Computed values

| crystal | space group | theory | constant-volume specific heat capacity at 298 K [J/(g K)] |
|---|---|---|---|
| monoclinic Cu₂SiS₃ | Cc, monoclinic | r2SCAN | 0.518 |